Formula, Space group, Case, Functional, Remark, Result
N_Si in the vicinity of the SiO2/Si(001) interface, -, "1.4 Å into the Si from interface 2, at a site bonded to 4 Si", HSE06 hybrid DFT, one site in one model; this method missed its lab check, "defect level (+1/0) above EV of silicon 0.17 eV; thermodynamic transition level (+1/0), energy below the conduction band minimum of Si 0.96 eV; (+1/0) charge transition level above the VBM of amorphous SiO2 4.03 eV; (+1/0) charge transition level below the CBM of amorphous SiO2 3.44 eV; defect level (0/-1) above EV of silicon 0.93 eV; thermodynamic transition level (0/-1), energy below the conduction band minimum of Si 0.20 eV"
intermediate in the gas-phase ligand metathesis WOF4 + In(CH3)3 → WO(CH3)F3 + In(CH3)2F, -, "2S+1 = 1, both reactant-side and product-side bonds present", ωB97M-V//ωB97X-D3(BJ), not checked against measurements, ΔH(298 K) relative to separated reactants -37.3 kJ mol⁻¹
C-type La2O3, -, interstitial platinum atom (Pt_{i}), r2SCAN meta-GGA, the guest may have taken a host atom's site; this charge state isn't settled, Pt–La nearest-neighbour bond length for charge -3 2.68 Å
bixbyite Y2O3, -, "zinc-for-yttrium substitution (Zn_{Y}), Y site type: 6 × O at mean 2.28 Å, spin polarization 1 μB at q = 0 and 0 μB at q = -1", r2SCAN meta-GGA, the same atoms are lower as another defect; from an extrapolated curve; such values missed their lab check, "Franck–Condon energy EFC in final charge state 0, from the ground-state geometry of initial charge state -1 0.64 eV; Huang–Rhys factor on the q = 0 potential energy surface, starting from the q = -1 structure 16"
HF-modified (5.5 nm⁻²) reconstructed a-SiO2 surface with free OH, -, "recoil ejection of HF from the surface, centre-of-mass kick of 1.144 eV on HF away from the surface along its normal, not covalently bonded, F lying 2.78 Å below the highest atom, 1.45 nm² cell, 0 K, single run", r²SCAN molecular dynamics, "may be off, as the trajectory didn't conserve energy well; a learned potential made the glass", "E_kin,⊥(HF) at t = 134.8 fs 0.36 eV; E_kin,⊥(HF) at t = 163.3 fs 0.26 eV; E_kin,⊥(HF) at t = 197.8 fs 0.19 eV"
T-phase (P42/nmc) Hf0.5Zr0.5O2 (100) film with 8 layers of metal ions and vacuum on both sides, -, "indexed using lattice parameters 3.6, 3.6 and 5.2 Å, alternating planes of hafnium and zirconium, uptake of 1 H2O per 37 Å² cell on each face", PBEsol on r²SCAN+rVV10 geometries, not checked against measurements; it may have no barrier to the lower form; sensitive to the arrangement of H; only metastable, absolute value of the vacuum-level discontinuity across the film 0.00 eV
Si-Sn bond breaking by F⁻(aq) in SiGeSn modeled as a SiH2(OH)-SnH3 cluster, -, "associative pathway, 3 additional explicit waters, etchant concentration 1 mol/L", ωB97M-V/SMD//B3LYP-D4, this method missed its lab check, "complexation free energy at 25 °C (reactant complex minus separated reactants) 22.5 kJ mol⁻¹; Gibbs free energy of the first intermediate (adduct) relative to the separated reactants at 25 °C 27.7 kJ mol⁻¹; second-intermediate free energy referenced to the free reactants (bond broken, entering group bonded to the centre, 25 °C) -14.0 kJ mol⁻¹; ΔG(separated reactants → H-transfer TS3) at 25 °C 17.5 kJ mol⁻¹; ΔG of the product complex vs. separated reactants (25 °C) -50.1 kJ mol⁻¹"
a single Pd adatom on monolayer 1T-HfS2, -, -, r²SCAN+rVV10, -, minimum adatom–S distance in the ground-state adsorption geometry 2.35 Å; zad − z_top(clean) at the lowest-energy site 0.69 Å; Bader charge in the ground-state adsorption site 0.02 e; absolute Hirshfeld spin moment of the adatom at its most stable site 0.00 μ_B
HCOOH* → HCO* + OH* on CH2CHCH2-precovered Rh(211) (2.8 CH2CHCH2/nm²), -, slab cell with a surface area of 1.07 nm², r²SCAN+rVV10//rev-vdW-DF2, "the same calculation in rev-vdW-DF2 missed its lab check on clean surfaces' barriers; the layer rearranges into a higher form than its reference, and a lower one may exist; the slab's lower magnetic state isn't used", "Ea from the adsorbed reactant 0.52 eV; ΔEa,app (covered − clean), with gas-phase reference states 0.31 eV"
the reaction AlH(CH3O)* → AlH* + CH3O* on Al-terminated D023-ZrAl3(110), -, -, rev-vdW-DF2, this method puts whole depositions too far uphill, reaction energy with each species adsorbed separately 0.15 eV
single germanium vacancy near the boundary between SiO2 and (110) Si0.75Ge0.25 pseudomorphically strained to silicon, -, "z = 4.8 Å into Si0.75Ge0.25, with z = 0 at interface 1, site surrounded by 1 Ge and 3 Si nearest neighbours", HISS, one site in one model; a nearby site is lower; a lower state of another sort isn't counted; the carrier is trapped on other atoms nearby; the same calculation in HSE06 missed its lab check, U_eff = E(q+1) + E(q−1) − 2E(q) at q = 0 0.78 eV; U_eff = E(q+1) + E(q−1) − 2E(q) at q = -1 0.21 eV
RuAl(110) with 1.0 Br per nm² on the terrace, -, "etch step *Ru + *Br → RuBr(g) (the Ru is an adatom, and takes Br from the terrace), 1.00 nm² slab cell", r²SCAN+rVV10, not checked against measurements; its electronic state is in doubt; r2SCAN+rVV10's magnetism here may be an artefact; the open-shell product is less sure, overall activation barrier including product desorption (maximum energy increase from any state to a subsequent one) 5.36 eV
wurtzite AlN, P63mc, "Be on Al's site, charge 0, spin 1/2, about C3v symmetry, nucleus: Al with 4 N at 1.88 to 1.91 Å, 3.75 Å from the atom with the most spin, mean of 6 alike", HSE06 hybrid DFT, the isotropic part lacks core polarization, ²⁷Al principal hyperfine constant Aii (smallest in magnitude) -0.16 MHz; intermediate-magnitude principal component of A(²⁷Al) -1.19 MHz; ²⁷Al principal hyperfine constant Aii (largest in magnitude) -1.20 MHz
fluorinated m-HfO2(-111) slab with 18.3 F atoms per nm² of surface, -, "surface Hf atom (bonded to 4 F and 4 O; 2.3 Å below the adsorbate-free surface's top heavy atom) beside intact adsorbed BF3, θ = 0.76 nm⁻²", r²SCAN ΔSCF on r²SCAN+rVV10 geometries, "its lab check passed, but had no case like this; the surface is metastable, as it has a lower form; its calibration, in a metal, may not carry over; a bond of the surface opens; less sure for a transition metal in a compound", "EB(Hf 4f7/2) (adsorbate-free surface E_vac = 0, calibrated to one experimental line) 25.13 eV"
reaction of InF3 with CH3CH2OH to form In(CH3CH2O)F2 and HF in the gas phase, -, -, ωB97X-D3(BJ), -, length of the reacting In–F bond in the first reactant 1.92 Å; MBO of the reacting In–F bond in reactant 1 0.91; Hirshfeld atomic charge on indium in reactant 1 0.99 e; d(H–O) of the reacting bond in the second reactant 0.96 Å; MBO of the reacting H–O bond in reactant 2 0.98
a-In–Ga–Zn–O with cation ratio In:Ga:Zn = 2:1:2, -, "O atom (bonded to 2 In and 1 Ga; 3.66 Å from the defect) at an O vacancy holding two H (charge +2; as one H on metal and a hydroxyl; the missing O was bonded to 3 In and 1 Zn; nearest metals Zn at 1.9 Å, In at 2.1 Å, In at 2.2 Å, Ga at 3.7 Å and In at 3.8 Å)", r2SCAN meta-GGA, "not checked against measurements; a learned potential made the glass; without the cell's charged background, about 0.2 eV higher per unit of positive charge; with the core hole its sign may differ", O 1s XPS binding energy shift (initial-state approximation) referenced to the mean of all O sites in the defect-free film -0.09 eV; initial-state oxygen 1s core-electron binding energy minus that of the same atom without the defect -0.16 eV
amorphous In-Zn oxide (In:Zn = 2:1), -, "O atom (bonded to 3 In and 1 Zn; 2.68 Å from the defect) (the higher in shift of 2 such) at an O vacancy holding two H (charge 0; as two H on metals; the missing O was bonded to 4 In; nearest metals In at 1.9 Å, In at 2.1 Å, In at 2.4 Å, In at 2.6 Å and In at 3.4 Å)", r2SCAN meta-GGA, not checked against measurements; a learned potential made the glass; with the core hole its sign may differ, O 1s XPS binding energy shift (initial-state approximation) referenced to the mean of all O sites in the defect-free film -0.18 eV; initial-state oxygen 1s core-electron binding energy minus that of the same atom without the defect -0.03 eV
"β-Si3N4(0001) (NH2: 6.0/nm², NH: 6.0/nm²)", -, "reaction N-H* + Sn(iPr)(NMe2)3 → N-Sn(iPr)(NMe2)2* + HNMe2 (first ligand exchange), A_cell = 1.50 nm²", HSE06-D3(BJ)//r²SCAN+rVV10, not checked against measurements, reactant adsorption energy (negative if bound) -0.97 eV; overall reaction energy ΔE (isolated reactants → isolated products) -0.75 eV; E(separated products) − E(separated reactants) at the best site found -0.84 eV; reaction energy from isolated reactants to adsorbed products (before desorption) -0.18 eV
"thermal ALD of TiSi2 on Si-terminated C49-TiSi2(021) (axes a < c < b) using Ti(CH3)Cl3, Si2Cl6 and H2 dosed in that order", -, "doses: 10 Pa for 2 s then 100 Pa for 10 s then 100 Pa for 10 s, with 5 s purges", a mean-field microkinetic model on rev-vdW-DF2 (worse than guessing on published processes), "this model missed its lab check; the model has no sink for the precursor's carbon, so any that stays limits growth; no growth of TiSi2, with solid C favoured; that may be false, as this functional puts deposition too far uphill", "net GPC (Si, 100 °C) 0.00 atoms/nm²; net GPC (Ti, 100 °C) 0.00 atoms/nm²; net GPC (Si, 200 °C) 0.00 atoms/nm²; net GPC (Ti, 200 °C) 0.00 atoms/nm²; net GPC (Si, 300 °C) 0.00 atoms/nm²; net GPC (Ti, 300 °C) 0.00 atoms/nm²"
Ni(111) with 1.2 Br/nm² on the terrace, -, "etch step *Ni + *Br → NiBr(g) (the Ni is an adatom, and takes Br from the terrace), 0.83 nm² slab cell", transition-state theory on RPBE//r²SCAN+rVV10, not checked against measurements; the products lie above the transition state, log10 of the barrier-crossing rate constant in s⁻¹ at 25 °C 10.1; log10 of the barrier-crossing rate constant in s⁻¹ at 250 °C 11.3; log10 of the barrier-crossing rate constant in s⁻¹ at 600 °C 11.9
reaction Ru(C6H6)(tmm)* → Ru(CH2C(CH)CH2)(C6H6)* + H* on Ru(0001) precovered with 7.5 CO per nm², -, "1.59 nm² cell, tmm: trimethylenemethane", RPBE//rev-vdW-DF2, any barrier to entering the layer is left out, "apparent activation barrier, referenced to the gas-phase reactant 1.46 eV"
gaseous Hf(EtCp)(NMe2)2, -, name: bis(dimethylamido)(ethylcyclopentadienyl)hafnium, binary-encounter-Bethe (BEB) theory on G0W0 levels//ωB97X-D3(BJ), not checked against measurements, maximum total ionisation cross section by electron impact 42.0 Å²; energy of the electron-impact ionisation cross-section maximum 70 eV
(111)-oriented silicon with hydrogen surface termination outside the reaction site, -, "band of the antisymmetric B-H stretch of BH3 bonded to Si (one mode per cell) at the reacting site after the step B2H6(g) → BH3* + BH3(g) (at two neighbouring top atoms (bare Si and bare Si)), 1.2 nm² per periodic cell", rev-vdW-DF2, the product may have lower forms, harmonic wavenumber 2448 cm^-1
an N dangling bond (backed by two Si) with Se in place of the N near the interface of Si3N4 on the polar faces of GaN, -, "5.4 Å into the amorphous Si3N4 from interface 1, the Ga face, (0001), of GaN against Si3N4", r2SCAN meta-GGA, one site in one model; not checked against measurements, passivation reaction energy (negative if exothermic) exchanging atoms with trigonal Se and N2 molecules (Fermi level at mid-gap of GaN) 0.74 eV